As measured, AgAlSe2 (I-42d) has a band gap of 2.55 eV (chalcopyrite). Calculations on chalcopyrite AgAlSe2 (I-42d) with r2SCAN yield a r2SCAN gap without the coupling of 1.79 eV.